Q: What does B3LYP-D4/C-PCM with 12 explicit outer waters give for the aqueous species GaF5(H2O)²⁻ (octahedral, singlet)?
A: The mean length of the Ga–F bonds is 1.919 angstrom, the mean Ga–O(water) bond distance is 2.079 angstrom, the number of hydrogen bonds donated to outer-sphere water molecules is 2 and the no. of H-bonds accepted from outer H₂O is 9.

Task: estimate the B3LYP-D4/C-PCM with 12 explicit outer waters result for [GaF(OH)(H2O)4]⁺(aq) (octahedral, singlet).
Answer: mean length of the Ga–F bonds 1.923 angstrom, average Ga–OH bond length 1.906 angstrom, mean Ga–O(water) bond distance 2.038 angstrom, number of hydrogen bonds donated to outer-sphere water molecules 9 and no. of H-bonds accepted from outer H₂O 5